Within transition-state theory on r2SCAN+rVV10, the reaction MoOCl4* + H2 → MoHOCl3* + HCl on amorphous MoO3 with 4.1 OH per nm² (a model of molybdenum's native oxide), carrying the product of O-H* + MoCl5 → O-MoCl4* + HCl (with that O pulled off the surface) (1.46 nm² cell, gas at 10 Pa) (remark: not checked against measurements; an approximate top, which may be no true saddle; one patch of a glass that a learned potential made; the precursor's own reaction is doubtful; with estimated vibrations) is found to have a log10(r_net / s⁻¹) per site at 150 °C, competing reactions neglected of -12.6, a log10(r_net / s⁻¹) per site at 250 °C, competing reactions neglected of -9.4, a log10(r_net / s⁻¹) per site at 350 °C, competing reactions neglected of -7.3 and a log10(r_net / s⁻¹) per site at 450 °C, competing reactions neglected of -5.7.
The reaction Ru(PhEt)(Et-chd·H)* + H2 → Ru(Et-chd·H)(H2)* + PhEt (with further changes of bonds) on a-HfO2 (OH coverage 6.7 nm⁻²) after O-H(surf) + Ru(PhEt)(Et-chd)(g) → O-Ru(PhEt)(Et-chd·H)(surf) (1.19 nm² cell, gas at 10 Pa) was studied in transition-state theory on optB88-vdW//r2SCAN+rVV10 (remark: not checked against measurements; a lower path may exist; one patch of a glass that a learned potential made; other bonds change too; the precursor's own reaction is doubtful; the saddle covers only part of the step; with estimated vibrations), where its log10(r_net / s⁻¹) per site at 150 °C, competing reactions neglected equals -10.2, its log10(r_net / s⁻¹) per site at 250 °C, competing reactions neglected equals -7.7, its log10(r_net / s⁻¹) per site at 350 °C, competing reactions neglected equals -6.0 and its log10(r_net / s⁻¹) per site at 450 °C, competing reactions neglected equals -4.7.
Within transition-state theory on optB88-vdW//r2SCAN+rVV10, the reaction MoCl5 → MoCl4* + Cl* at a full inhibitor layer of butanethiol (bound by BuSH + OH* → C4H9S* + H2O; 3.1 per nm²), less one molecule per cell, on amorphous Ta2O5 surface bearing 4.7 OH groups per nm² (1.27 nm² cell, gas at 10 Pa) (remark: not checked against measurements; from a constrained structure, not a true saddle; in the adsorbed product the ligand only bridges to the surface; no saddle was found; one patch of a glass that a learned potential made; other bonds change too; the inhibitors move aside, over an unknown barrier; the product can fall back, so it assumes a further step that takes 1 s; the slab has a lower form; with estimated vibrations) is found to have a log10(r_net / s⁻¹) per site at 250 °C, competing reactions neglected of -1.9, a log10(r_net / s⁻¹) per site at 400 °C, competing reactions neglected of -3.7 and a log10(r_net / s⁻¹) per site at 550 °C, competing reactions neglected of -5.5.
Within transition-state theory on r2SCAN+rVV10, the reaction MoO2Cl2 → MoO2Cl* + Cl* at a full inhibitor layer of hexafluoroacetylacetone (enol) (bound by Hhfac → C5HO2F6* + ½ H2; 2.8 per nm²), less one molecule per cell, on clean TiN(100) surface (1.78 nm² cell, gas at 10 Pa) (remark: not checked against measurements; its electronic state is in doubt; the product can fall back, so it assumes a further step that takes 1 s; with estimated vibrations) is found to have a log10(r_net / s⁻¹) per site at 250 °C, competing reactions neglected of -3.9, a log10(r_net / s⁻¹) per site at 400 °C, competing reactions neglected of -2.8 and a log10(r_net / s⁻¹) per site at 550 °C, competing reactions neglected of -2.1.
Within transition-state theory on r2SCAN+rVV10, the reaction HfCp2Me2 → Hf(C5H5)Me2* + C5H5* (HfCp2Me2 = bis(cyclopentadienyl)dimethylhafnium) at a full inhibitor layer of acetic acid (bound by AcOH → C2H3O2* + ½ H2; 7.6 per nm²) on Ru (0001), bare (1.57 nm² cell, gas at 10 Pa) (remark: not checked against measurements; a structure isn't fully relaxed; a surface atom is drawn up, over an unknown barrier; from a constrained structure, not a true saddle; the final products' energy is unknown; the inhibitors move aside, over an unknown barrier; the top may be a constrained point on the way into the layer; with estimated vibrations) is found to have a log10(r_net / s⁻¹) per site at 150 °C, competing reactions neglected of -79.9, a log10(r_net / s⁻¹) per site at 250 °C, competing reactions neglected of -65.3 and a log10(r_net / s⁻¹) per site at 350 °C, competing reactions neglected of -55.3.
Within transition-state theory on r2SCAN+rVV10, the reaction [C4H9S]* + HfI4 → I* + [C4H9S]HfI3 at a full inhibitor layer of butanethiol (bound by BuSH → C4H9S* + ½ H2; 6.1 per nm²), less one molecule per cell, on Cu (111), bare (1.48 nm² cell, gas at 10 Pa) (remark: not checked against measurements; from a constrained structure, not a true saddle; the separated products may be too high; with estimated vibrations) is found to have a log10(r_net / s⁻¹) per site at 150 °C, competing reactions neglected of -10.7, a log10(r_net / s⁻¹) per site at 250 °C, competing reactions neglected of -9.0 and a log10(r_net / s⁻¹) per site at 350 °C, competing reactions neglected of -7.7.
The reaction Hf(OiPr)4 → Hf(OiPr)3* + OiPr* (Hf(OiPr)4 = tetraisopropoxohafnium) at a full inhibitor layer of butanethiol (bound by BuSH → C4H9S* + ½ H2; 6.1 per nm²) on W (110), bare (1.48 nm² cell, gas at 10 Pa) was studied in transition-state theory on optB88-vdW//r2SCAN+rVV10 (remark: not checked against measurements; a structure isn't fully relaxed; from a constrained structure, not a true saddle; the final products' energy is unknown; with estimated vibrations), where its log10(r_net / s⁻¹) per site at 150 °C, competing reactions neglected equals -103.1, its log10(r_net / s⁻¹) per site at 250 °C, competing reactions neglected equals -84.5 and its log10(r_net / s⁻¹) per site at 350 °C, competing reactions neglected equals -71.8.
Within transition-state theory on HSE06-D3(BJ)//r2SCAN+rVV10, the reaction Mo(CO)3(cht·H)* + H2 → MoH(CO)3(cht·H)* + H* (with that H on an atom that held the fragment) on methylated amorphous SiO2 (a model of SiOCH), with 2.8 Si-CH3 and 1.4 OH per nm², carrying the product of O-H* + Mo(cht)(CO)3 → O-Mo(CO)3(cht·H)* (1.45 nm² cell, gas at 10 Pa) (remark: not checked against measurements; a by-product's leaving isn't counted; a higher saddle may lie on the way; a product has no bond to the surface, and might desorb; one patch of a glass that a learned potential made; other bonds change too; the precursor's own reaction is doubtful; the product can fall back, so it assumes a further step that takes 1 s; the slab may have a lower form; with estimated vibrations) is found to have a log10(r_net / s⁻¹) per site at 150 °C, competing reactions neglected of -12.7, a log10(r_net / s⁻¹) per site at 250 °C, competing reactions neglected of -12.6, a log10(r_net / s⁻¹) per site at 350 °C, competing reactions neglected of -12.5 and a log10(r_net / s⁻¹) per site at 450 °C, competing reactions neglected of -12.4.
The reaction N-H* + HfCl4 → N-HfCl3* + HCl at a full inhibitor layer of octylphosphonic acid (bound by OctPO3H2 + NH2* → PC8H18O3* + NH3; 4.3 per nm²) on amorphous Si3N4 with 4.3 NH2 and 4.3 NH per nm² (1.16 nm² cell, gas at 10 Pa) was studied in transition-state theory on ωB97M-V//r2SCAN+rVV10 (remark: not checked against measurements; from a constrained structure, not a true saddle; its edge-sharing tetrahedra may be unusually reactive; one patch of a glass that a learned potential made; the final products' energy is unknown; the slab has a lower form; with estimated vibrations), where its log10(r_net / s⁻¹) per site at 150 °C, competing reactions neglected equals -38.1, its log10(r_net / s⁻¹) per site at 250 °C, competing reactions neglected equals -31.2 and its log10(r_net / s⁻¹) per site at 350 °C, competing reactions neglected equals -26.4.
The reaction [C6H6N]* + Ru(EtCp)2 → EtCp* + [C6H6N]Ru(EtCp) (Ru(EtCp)2 = bis(ethylcyclopentadienyl)ruthenium) at a full inhibitor layer of aniline (bound by aniline + OH* → C6H6N* + H2O; 4.9 per nm²) on hydroxylated wurtzite ZnO(0001), with 5.6 bridging OH per nm² (1.44 nm² cell, gas at 10 Pa) was studied in transition-state theory on rev-vdW-DF2//r2SCAN+rVV10 (remark: not checked against measurements; a surface atom is drawn up, over an unknown barrier; from a constrained structure, not a true saddle; the final products' energy is unknown; the polar slab has an unscreened field; with estimated vibrations), where its log10(r_net / s⁻¹) per site at 150 °C, competing reactions neglected equals -59.5, its log10(r_net / s⁻¹) per site at 250 °C, competing reactions neglected equals -48.3 and its log10(r_net / s⁻¹) per site at 350 °C, competing reactions neglected equals -40.7.